First-principles data

gas-phase reaction NCl2 → NCl + Cl by ωB97M(2)//PBE0-D3(BJ) (remark: not checked against measurements) → bond dissociation enthalpy at 298 K 187.0 kJ/mol
gas-phase reaction Al(CH3CH(CH3)O)(CH3)2 + Si(NH2)(OSiH3)3 → Al(CH3)2(NH2) + Si(OSiH3)3(OCH(CH3)2), second reactant: a molecular model of an amino group on oxide; surface modeled: silicon oxynitride by ωB97X-D3(BJ) → Al-O distance (reacting bond in the first reactant) 1.70 Å, Al-O Mayer bond order (reacting bond in the first reactant) 1.14, Hirshfeld charge on the Al in the first reactant 0.61 e, Si-N distance (reacting bond in the second reactant) 1.70 Å, Si-N Mayer bond order (reacting bond in the second reactant) 1.31, Hirshfeld charge on the Si at the reaction site in the second reactant 0.58 e
gaseous SnMe3Et by PBE0-D3(BJ) → shortest Sn-C distance (centre to ligand) 2.151 Å, longest Sn-C distance (centre to ligand) 2.159 Å, intrinsic atomic orbital charge on the central Sn 1.17 e, Bader charge on the central Sn 1.59 e
thermal ALD of RuAl on Al-terminated RuAl(100) from Ru(dmbd)(CO)3, then Al(C2H5)3, doses: 10 Pa for 2 s then 100 Pa for 10 s, with 5 s purges, dmbd: 2,3-dimethylbutadiene by a mean-field microkinetic model on RPBE//rev-vdW-DF2 (worse than guessing on published processes) (remark: this model missed its lab check; growth from the precursor alone may be false; the model has no sink for the precursor's carbon, so any that stays limits growth; no growth of RuAl; that may be false, as this functional puts deposition too far uphill) → net Al growth per cycle (100 °C) 0.00 atoms/nm², net Ru growth per cycle (100 °C) 0.00 atoms/nm², net Al growth per cycle (200 °C) 0.00 atoms/nm², net Ru growth per cycle (200 °C) 0.00 atoms/nm², net Al growth per cycle (300 °C) 0.00 atoms/nm², net Ru growth per cycle (300 °C) 0.00 atoms/nm²
Si(100)-(2×1), with one H on each dimer atom, etch step (*Si)SiF3 + HF(g) + HF(g) → *SiH + HF(g) + SiF4(g) (HF breaking the last Si-Si back bond, with a second HF as the proton's relay; once the site has reacted with 2 HF), 1.18 nm² cell by rev-vdW-DF2//r2SCAN+rVV10 (remark: r2SCAN+rVV10 missed its lab check on barriers) → activation barrier (from the adsorbed state) 1.58 eV, transition-state energy (relative to the separated reactants) 0.95 eV, reverse barrier (from an intermediate) 2.76 eV
gas-phase dissociation ZrCp(OH)2 → ZrCp(OH) + OH by PBE0-D3(BJ)//ωB97X-D3(BJ) (remark: not checked against measurements) → bond dissociation energy at 0 K 5.28 eV
a shorted capacitor of tetragonal (P4mm) BaTiO3 (001) between Fe(001) electrodes, 17 cation planes thick, ending in BaO, bcc Fe strained to fit the film, abrupt single-domain model, planes counted from the interface that the polarization points away from by r2SCAN+rVV10 (remark: not checked against measurements) → mean cation Bader charge in cation plane 1 1.45 e, mean cation Bader charge in cation plane 2 2.27 e, mean cation Bader charge in cation plane 3 1.56 e, mean cation Bader charge in cation plane 4 2.28 e, mean cation Bader charge in cation plane 5 1.56 e, mean cation Bader charge in cation plane 6 2.29 e
HF on β-Si<sub>3</sub>N<sub>4</sub>(0001) with 6.0 Cl and 6.0 NH per nm², molecular adsorption, coverage 0.67 nm⁻² by RPBE-D3//r2SCAN+rVV10 (remark: not checked against measurements; at best metastable, as a reacted form is lower in r2SCAN+rVV10) → adsorption energy (negative if bound) -0.15 eV
the reaction SiH2I2* → SiHI2* + H* on Cu(111) by harmonic transition-state theory on rev-vdW-DF2 (remark: this method missed its lab check on barriers; the barrier may be far too high, as the path may not begin at the reactant's lowest pose; it probably has a faster way to split; only an estimate, as no saddle converged; a reactant or product has no intact minimum) → log10 of the reaction probability per collision from the gas (300 °C) 0.0
bare Mo(110), reaction MoO2Br2 → MoOBr2* + O* at a full inhibitor layer of acetylacetone (enol) (bound by Hacac → C5H7O2* + ½ H2; 3.3 per nm²), 1.54 nm² cell by optB88-vdW//r2SCAN+rVV10 (remark: not checked against measurements; the top may be a constrained point on the way into the layer) → transition-state energy (relative to the separated reactants) -0.15 eV, shift of the transition-state energy by the inhibitor (inhibited less uninhibited surface, each at its best site) 4.80 eV
gas-phase bond fission of CHF<sub>2</sub>CHF yielding CHF<sub>2</sub>CH + F, parent molecule: 1,2,2-trifluoroethyl radical by ωB97M-V//ωB97X-D3(BJ) (remark: not checked against measurements) → bond dissociation energy at 0 K 5.23 eV
CoSi<sub>2</sub> (cobalt disilicide) in Fm-3m, Cr<sub>Si</sub> center by PBEsol + defect scattering theory (remark: not checked against measurements) → residual resistivity in the dilute limit 13.9 μΩ cm per at.%
amorphous ternary oxide containing indium and gallium in a mole ratio of 3 to 1, O atom (bonded to 3 In; 3.13 Å from the defect) at an O vacancy (charge 0; the missing O was bonded to 2 In and 1 Ga; nearest metals Ga at 1.6 Å, In at 2.0 Å, In at 2.6 Å, In at 2.9 Å and In at 3.7 Å) by LAK on r2SCAN geometries (remark: such values missed their lab check; a learned potential made the glass) → quadrupole coupling C_Q of ¹⁷O 5.10 MHz
the gas-phase reaction Mo(CO)5(thf) → Mo(CO)5 + THF, thf: tetrahydrofuran by CCSD(T)//PBE0-D3(BJ) → bond dissociation enthalpy at 298 K 111.3 kJ/mol
CH<sub>3</sub>N* → CH<sub>2</sub>N* + H* on the Al-terminated θ-CuAl<sub>2</sub>(001) surface by RPBE//rev-vdW-DF2 (remark: not checked against measurements) → reaction energy (each species adsorbed separately) 0.84 eV
Si dangling bond back-bonded to two Si and one O near the interface of the HfO<sub>2</sub>/SiO<sub>2</sub>/Si(001) stack, 0.6 Å into the Si from interface 1, the upper (001) face of Si against SiO2, total charge 0, reaction: Si• + H2S → Si-SH + H by r2SCAN (remark: one path at one site in one model; the released atom ends up bonded, not free; more than one step, with one saddle converged; not checked against measurements) → forward barrier 0.27 eV, reverse barrier 1.32 eV